{"formula": "cubic Co1 Ga1 Hf1 Ir1", "sg": "F-43m, cubic", "xc": "DFT (PBEsol)", "magnetization M [μ_B/atom]": 0.25}
{"formula": "tetragonal B2 Ru1 Ti2 (100) surface", "sg": "P4/mbm, tetragonal", "case": "11.6 Å film", "xc": "r2SCAN+rVV10", "vacuum work function [eV]": 3.90}
{"formula": "tetragonal Fe1 Ir1 Ti2 (110) surface", "sg": "P4/mmm, tetragonal", "case": "6.3 Å film", "xc": "DFT (PBEsol)", "mean density of states in a window of roughly ±0.2 eV centred on EF [states/eV per atom]": 0.838, "maximum atom-resolved spin moment [μ_B]": 0.000}
{"formula": "beta-trigermanium tetranitride", "case": "Cu replacing Ge, 1 in 18", "xc": "r2SCAN meta-GGA", "substitutional energy [eV]": 4.84}
{"formula": "rhombohedral Hf1 Pd4 Sc3", "sg": "R-3m, rhombohedral", "case": "Zr replacing Hf, 1 in 4", "xc": "PET-MAD-S 1.6 (machine-learned potential)", "substitutional energy [eV]": 0.08}
{"formula": "Ba2Si3O8", "sg": "P21/c", "expt.": "formation enthalpy = -1000.2 kcal/mol (298 K)", "xc": "HSE06 hybrid DFT", "formation energy [eV per atom]": -3.08}
{"formula": "2H-zinc monosulfide", "case": "Bi replacing Zn, 1 in 18", "xc": "r2SCAN+rVV10", "cell spin magnetic moment [μ_B]": 1, "maximum atom-resolved spin moment [μ_B]": 0.267}
{"formula": "tetragonal Fe1 Rh1 Ti4", "sg": "P4/mmm, tetragonal", "xc": "r2SCAN+rVV10", "remark": "doubtful: it includes the strain energy of another functional's geometry", "formation energy [eV per atom]": -0.38}
{"formula": "Ti3GeC", "sg": "Cmcm", "case": "(110) surface, 6.0 Å film", "xc": "DFT-LDA", "mean density of states in a window of roughly ±0.2 eV centred on EF [states/eV per atom]": 0.964}
{"formula": "monoclinic Nb1 S5 Ta1", "sg": "C2, monoclinic", "xc": "DFT (PBEsol)", "V/N [Å^3/atom]": 20.3}
{"formula": "monoclinic Mo1 Se4 V1", "sg": "Pm, monoclinic", "case": "2D sheet, 2 layers", "xc": "r2SCAN+D3(BJ)", "mean density of states in a window of roughly ±0.2 eV centred on EF [states/eV per atom]": 0.596}
{"formula": "cubic Be1 Cr4 Ru8 Sn3", "sg": "Pm-3m, cubic", "xc": "r2SCAN meta-GGA", "remark": "not the ground state", "mean density of states in a window of roughly ±0.4 eV centred on EF [states/eV per atom]": 0.758, "spin polarisation in the vicinity of the Fermi level [%]": 50.78, "arithmetic mean of the Voigt and Reuss shear moduli [GPa]": 104.2, "VRH-averaged elastic modulus E [GPa]": 267.1, "Γ-point frequency of the computational cell's topmost phonon branch [cm⁻¹]": 345.0, "maximum atom-resolved spin moment [μ_B]": 2.806}
{"formula": "orthorhombic Fe5 Ga3", "sg": "Cmmm, orthorhombic", "case": "Ru replacing Fe (site 3 of 3), 1 in 20", "xc": "r2SCAN meta-GGA", "remark": "doubtful: it relaxed to a cell whose proportions differ from the given one's by over 8%", "mean density of states in a window of roughly ±0.4 eV centred on EF [states/eV per atom]": 0.499, "spin polarisation in the vicinity of the Fermi level [%]": -33.36, "cell spin magnetic moment [μ_B]": 50.83, "maximum atom-resolved spin moment [μ_B]": 2.840}
{"formula": "Ba3Sc4O9", "sg": "R-3m", "xc": "r2SCAN meta-GGA", "V/N [Å^3/atom]": 14.5}
{"formula": "tetragonal Ag1 As1 Cu1 O4", "sg": "I-4, tetragonal", "case": "Pt replacing Ag, 1 in 4", "xc": "AM05", "remark": "doubtful: it includes the strain energy of another functional's geometry", "substitutional energy [eV]": 0.68}
{"formula": "hexagonal As1 Ca1 Cu1 (10-10) surface", "sg": "P-62m, hexagonal", "case": "11.7 Å film", "xc": "r2SCAN meta-GGA", "specific surface energy [J/m^2]": 1.01}
{"formula": "trigonal Hf3 S3 Se7 Sn2", "sg": "P3m1, trigonal", "case": "Sb replacing S (site 2 of 3), 1 in 9", "xc": "rVV10", "substitutional energy [eV]": 3.22}
{"formula": "monoclinic Ca2 La1 O6 Ta1 (010) surface", "sg": "C2/m, monoclinic", "case": "11.7 Å film", "xc": "HISS", "theoretical lowest direct bandgap [eV]": 4.764}
{"formula": "low cristobalite (silicon(IV) oxide)", "expt.": "a = 4.97, c = 6.93 Å (low cristobalite)", "xc": "HSE06 hybrid DFT", "cell length a [Å]": 5.064, "c [Å]": 7.077}
{"formula": "CaMnOS", "sg": "Cmc21", "case": "(100) surface, 3.7 Å film", "xc": "HSE06 hybrid DFT", "remark": "not the ground state", "magnetization M [μ_B/atom]": 1.25}
{"formula": "orthorhombic Cr1 Mg3 N4", "sg": "Pmn21, orthorhombic", "xc": "r2SCAN+rVV10", "theoretical largest gap near EF [eV]": 2.092, "theoretical occupied-unoccupied gap [eV]": 2.092}
{"formula": "rhombohedral Ga1 N1 Ti2 (11-20) surface", "sg": "R3m, rhombohedral", "case": "8.9 Å film", "xc": "DFT-LDA", "mean density of states in a window of roughly ±0.2 eV centred on EF [states/eV per atom]": 0.621}
{"formula": "cubic N1 Sc6 Sn2 (111) surface", "sg": "Fm-3m, cubic", "case": "20.5 Å film", "xc": "HSE12", "remark": "doubtful: it includes the strain energy of another functional's geometry", "specific surface energy [J/m^2]": 1.09}
{"formula": "tetragonal Al4 Co1 Rh3", "sg": "P4/mmm, tetragonal", "xc": "SCAN", "mean density of states in a window of roughly ±0.4 eV centred on EF [states/eV per atom]": 0.251, "spin polarisation in the vicinity of the Fermi level [%]": 25.44, "maximum atom-resolved spin moment [μ_B]": 0.754}